Simulation summary

Formula	Space group	Method	Result
SrY4Zn5	P4/mmm	r2SCAN	states at the Fermi level per eV per atom of its element (Sr 4d) 0.66; states at the Fermi level per eV per atom of its element (Y 4d) 1.34; states at the Fermi level per eV per atom of its element (Zn 3d) 0.018
La3Zn9Ga2	Immm	r2SCAN	states at the Fermi level per eV per atom of its element (La 5d) 1.15; states at the Fermi level per eV per atom of its element (La 4f) 0.11; states at the Fermi level per eV per atom of its element (Zn 3d) 0.012; states at the Fermi level per eV per atom of its element (Ga 4s) 0.046; states at the Fermi level per eV per atom of its element (Ga 4p) 0.53
La4SbAsTe2	P2/m	r²SCAN+rVV10	states at the Fermi level per eV per atom of its element (La 5d) 0.67; states at the Fermi level per eV per atom of its element (La 4f) 0.11; states at the Fermi level per eV per atom of its element (Sb 5s) 0.002; states at the Fermi level per eV per atom of its element (Sb 5p) 0.080; states at the Fermi level per eV per atom of its element (As 4s) 0.002; states at the Fermi level per eV per atom of its element (As 4p) 0.056
Ir2RuFe	P4/mmm	r2SCAN	states at the Fermi level per eV per atom of its element (Fe 3d) 0.57; states at the Fermi level per eV per atom of its element (Ru 4d) 0.93; states at the Fermi level per eV per atom of its element (Ir 5d) 0.53
Sc3Y	Imm2	r2SCAN	states at the Fermi level per eV per atom of its element (Y 4d) 0.74; states at the Fermi level per eV per atom of its element (Sc 3d) 0.76
AuCu2La	Cmcm	r2SCAN	states at the Fermi level per eV per atom of its element (La 5d) 0.98; states at the Fermi level per eV per atom of its element (La 4f) 0.11; states at the Fermi level per eV per atom of its element (Cu 3d) 0.070; states at the Fermi level per eV per atom of its element (Au 5d) 0.063
Zn3Ca2Si	Fmmm	r2SCAN	states at the Fermi level per eV per atom of its element (Ca 3d) 0.59; states at the Fermi level per eV per atom of its element (Zn 3d) 0.008; states at the Fermi level per eV per atom of its element (Si 3p) 0.46
ZnAg5Sb	P4/mmm	r2SCAN	states at the Fermi level per eV per atom of its element (Ag 4d) 0.058; states at the Fermi level per eV per atom of its element (Zn 3d) 0.003; states at the Fermi level per eV per atom of its element (Sb 5s) 0.040; states at the Fermi level per eV per atom of its element (Sb 5p) 0.88
MnIrBr6	P-31m	r²SCAN+U+rVV10	states at the Fermi level per eV per atom of its element (Mn 3d) 0.28; states at the Fermi level per eV per atom of its element (Ir 5d) 1.56; states at the Fermi level per eV per atom of its element (Br 4p) 0.38
AlIrRhY2	Imm2	r2SCAN	states at the Fermi level per eV per atom of its element (Y 4d) 0.51; states at the Fermi level per eV per atom of its element (Rh 4d) 0.30; states at the Fermi level per eV per atom of its element (Ir 5d) 0.29; states at the Fermi level per eV per atom of its element (Al 3p) 0.49
Ni20AlB14	Fm-3m	r2SCAN	states at the Fermi level per eV per atom of its element (Ni 3d) 0.74; states at the Fermi level per eV per atom of its element (Al 3p) 0.21; states at the Fermi level per eV per atom of its element (B 2p) 0.35
Cu6BaP4	I4/mmm	r2SCAN	states at the Fermi level per eV per atom of its element (Ba 5d) 0.24; states at the Fermi level per eV per atom of its element (Cu 3d) 0.24; states at the Fermi level per eV per atom of its element (P 3p) 0.66